DFT results

compound	space group	method	calculated bandgap [eV]
Hf2ON2	C2/m, monoclinic	DFT-HSE06	3.31
ordered Ba0.5Sr0.5TcO3	I4/mmm, tetragonal	DFT-HSE06	2.86
Cs2CeF6	Cmcm	DFT-HSE06	4.59
Sr2Hf7O16	R-3	DFT-HSE06	6.15